We ran HSE on C14H12O10Pb2S2 [P21/c] and found that its calculated E_g (direct) is 3.92 eV, its calculated E_g^SOC is 3.83 eV and its calculated direct gap E_g,dir with spin-orbit coupling included is 3.90 eV.

We ran r2SCAN+rVV10 on EuIBr [Pnma] and found that its ratio of bulk modulus to shear modulus is 2.10, its longitudinal speed of sound is 3.02 km s⁻¹, its shear wave velocity is 1.63 km s⁻¹, its average speed of sound is 1.82 km s⁻¹, its characteristic Debye temperature Θ is 171 K and its amorphous limit of the lattice thermal conductivity is 0.35 W/(m K).

We ran r²SCAN on Na2SrOsO6 [P21/c] and found that its E(VB) − E(VB−1) is 0.00 eV.

When Ni7AlAs2 [I4/mmm] is calculated with r²SCAN, the real part of the dielectric function at 633 nm is -9.6 and the imaginary part of the dielectric constant at a wavelength of 633 nm is 19.

When B2 OsSi is calculated with r²SCAN, the R at λ = 450 nm is 41 %, the R at λ = 550 nm is 35 %, the R at λ = 633 nm is 27 % and the R at λ = 650 nm is 26 %.

When V4Ru5In [P4/mmm] is calculated with r²SCAN, the magnetization M is 0.21 μ_B/atom.

When Ca2RuZn2 [Immm] is calculated with r²SCAN (remark: metallic, and in good metals electrons carry most of the heat), the ratio of bulk modulus to shear modulus is 3.77, the longitudinal speed of sound is 3.75 km s⁻¹, the shear wave velocity is 1.66 km s⁻¹, the average speed of sound is 1.87 km s⁻¹, the characteristic Debye temperature Θ is 201 K and the amorphous limit of the lattice thermal conductivity is 0.51 W/(m K).

We ran r²SCAN on Mg2Zr3Rh3 [P63/mcm] and found that its bulk modulus is 127 GPa.

We ran r2SCAN+rVV10 on MnCPH6Cl3 [P1] and found that its magnetization M is 0.00 μ_B/atom.

We ran r²SCAN on Ni6Ga8Si [R-3] and found that its product of resistivity and electron mean free path along the least favourable axis is 19.2 ×10⁻¹⁶ Ω m².

When Bi2OS2 [P4/nmm] is calculated with r2SCAN+rVV10, the elastic shear modulus is 31.4 GPa, the modulus of elasticity in tension is 82.2 GPa, the ν is 0.31, the crystal density is 7.63 g/cm3, the hydrostatic bulk modulus is 67.1 GPa and the universal anisotropy index A^U is 2.5.

When Na2NiFeF7 [Imma] is calculated with r2SCAN+U, the average spin moment per Ni atom including induced moments is 2 μ_B and the average spin moment per Fe atom including induced moments is 5 μ_B.

We ran r2SCAN+rVV10 on PtVTe4 [C2/m] and found that its product of resistivity and electron mean free path along the least favourable axis is 56.2 ×10⁻¹⁶ Ω m² and its charge-current spin polarization P_j is -17 %.

When Rb2AgPu3O12 [R-3m] is calculated with r2SCAN shifted to the HSE06 gap, the calculated energy difference ΔE (absorption onset minus band gap) is 0.11 eV, the photon energy hν at the 10 per micron onset of direct absorption is 2.82 eV, the α_dir(589 nm) is 0.00 per μm and the theoretical maximum power conversion efficiency of a 0.5 μm thick solar cell from direct absorption is 15.8 %.

We ran r²SCAN on RbGaP4O12 [C2/m] and found that its m*_DOS (electrons) is 0.59 mₑ, its conduction-band effective DOS at 300 K is 1.2e+19 cm⁻³, its energy distance from the lowest conduction band to the next is 0.83 eV, its effective mass (holes) is 11 mₑ, its hole density-of-states effective mass is 7.1 mₑ and its effective density of states for holes at T = 300 K is 4.7e+20 cm⁻³.

When FeIrAs4 [P2/m] is calculated with r²SCAN, the bare plasma frequency ω_pl is 1.95 eV, the r.m.s. Fermi speed is 4.02 ×10⁵ m/s, the interconnect figure of merit ρλ is 53.9 ×10⁻¹⁶ Ω m², the minimum unscreened plasma frequency is 0.92 eV, the maximum Drude plasma frequency is 2.96 eV and the resistivity × MFP along the best axis is 23.2 ×10⁻¹⁶ Ω m².

We ran r²SCAN on V4W4Mo3 [C2/m] and found that its imaginary part of the interband dielectric function at 0.5 eV is 89, its imaginary part of the interband dielectric function at 0.75 eV is 51, its imaginary part of the interband dielectric function at 1 eV is 41, its imaginary part of the interband dielectric function at 1.25 eV is 39, its imaginary part of the interband dielectric function at 1.5 eV is 32 and its imaginary part of the interband dielectric function at 2 eV is 24.

We ran r²SCAN on SrRu2Ga2C [P4/mmm] and found that its C 2p orbital occupancy per atom is 3.1 and its barycentre of the filled part of the C 2p band referenced to the Fermi energy is -4.74 eV.

When C6H4Cl2N2NiS [Pmma] is calculated with r2SCAN+rVV10, the average spin moment per Ni atom including induced moments is 2 μ_B.

When KSr2F6 [Immm] is calculated with r²SCAN, the magnetization M is 0.11 μ_B/atom.

We ran r2SCAN+rVV10 on CsRbSnTe2Se [C2/m] and found that its occupied Se 4p band centre relative to the VBM is -1.28 eV.

When Y3In3HfTe8 [R-3m] is calculated with r2SCAN+rVV10, the barycentre of the filled part of the Te 5s band referenced to the Fermi energy is -11.72 eV, the Te 5p orbital occupancy per atom is 4.5 and the barycentre of the filled part of the Te 5p band referenced to the Fermi energy is -3.28 eV.

When NaYCr2O8 [I-4m2] is calculated with r²SCAN, the Y 4d orbital occupancy per atom is 1.1, the occupied Y 4d band centre relative to the VBM is -2.78 eV, the Cr 3d orbital occupancy per atom is 3.9, the occupied Cr 3d band centre relative to the VBM is -3.69 eV, the O 2p orbital occupancy per atom is 4.7 and the occupied O 2p band centre relative to the VBM is -2.06 eV.

When Ca6Sn2ON [Fm-3m] is calculated with r²SCAN, the N-site V_zz is 0.00 ×10²¹ V/m².